According to DFT (PBEsol), a F dopant on an O site (next to 4 Sn) in a sheet of CuSn3O4 (substituted fraction x = 1/16) has an E_vac − EF of 4.35 eV.